DFT results

At the GGA-PBEsol level, BaTiO2S in P4/mmm shows a bulk modulus of 125 GPa.